BaAs2O6 [C2/c], evaluated at temperature T = 300 K; DFT-r2SCAN; intragranular κ_lat along the a axis (grain size 100 nm) 2.9 W m-1 K-1; κL along b in a single 100 nm grain 2.3 W m-1 K-1; intragrain lattice thermal conductivity along c for a grain size of 100 nm 4.8 W m-1 K-1
IrSF [R3m], evaluated at temperature T = 600 K; r²SCAN+rVV10; lattice thermal conductivity 14 W m-1 K-1; isotopically pure lattice thermal conductivity 14 W m-1 K-1; κ_lat (grain size 100 nm) 8.5 W m-1 K-1; lattice component of thermal diffusivity 5.4 mm²/s; volumetric heat capacity at constant volume 2.53 MJ/(m³ K); heat-capacity-weighted anharmonic phonon linewidth as a percentage of frequency 3.4
Ta8Rh [I4/mmm]; DFT-r2SCAN; plasma frequency 5.1 eV; rms Fermi velocity √⟨v_F²⟩ 0.48 ×10⁶ m/s; ω_log 14 meV; root-mean-square phonon energy ħω_2 weighted by electron–phonon coupling 16 meV; EPC constant λ × second moment of the phonon energy ⟨ω²⟩ 130 meV²; phonon energy at 50% of the integrated e-ph coupling strength λ 15 meV
CoMnS2 [P-4m2]; r²SCAN+U+rVV10 and HSE06 (remark: signs depend on the cell's orientation); piezoelectric tensor component e15 0.21 C/m²; piezoelectric tensor component e31 0.29 C/m²
ordered CaHf0.5Zr0.5N2 [P2/m], evaluated at temperature T = 300 K; DFT-r2SCAN; lattice thermal conductivity 9.3 W m-1 K-1; isotopically pure lattice thermal conductivity 9.4 W m-1 K-1; κ_lat (grain size 100 nm) 6.4 W m-1 K-1; lattice component of thermal diffusivity 3.7 mm²/s; volumetric heat capacity at constant volume 2.50 MJ/(m³ K); heat-capacity-weighted anharmonic phonon linewidth as a percentage of frequency 2.3
Ba5Nb4O15 [P-3m1], holes in the valence band; HSE06 + spin-orbit coupling; thermopower S with 1e+18 carriers/cm³ at 300 K 752 μV K⁻¹; thermopower S with 1e+19 carriers/cm³ at 300 K 554 μV K⁻¹; thermopower S with 1e+20 carriers/cm³ at 300 K 356 μV K⁻¹; thermopower S with 1e+21 carriers/cm³ at 300 K 164 μV K⁻¹
La3ONS2 [C2/m]; DFT-r2SCAN (remark: without LO-TO splitting); highest phonon wavenumber at q = 0 (without LO–TO splitting) 533 cm-1
Li4Al3Si3O12Cl [P-43n]; DFT-r2SCAN; Fröhlich coupling constant α for electrons 2.26; e⁻ polaron binding energy 177 meV; conduction-band polaron mass 0.79 mₑ; Fröhlich polaron coupling constant for holes 11.4; effective longitudinal optical phonon frequency 76 meV